Computed values

Compound & Space group & System & Functional & Remark & Trap level Et − Ev (+1/0) [eV] & Donor ionization energy (+1/0) [eV] \\
\hline
rutile TiO2 & P4_2/mnm & vanadium replacing titanium, total magnetic moment 0 μB for q = +1 and 1 μB for q = 0 & HISS & depends on the cell's size; this method missed its lab check & 1.64 & 2.51 \\